Task: estimate the PBEsol result for tetragonal BeOsSi (space group I4mm).
Answer: bulk modulus B_0 257 GPa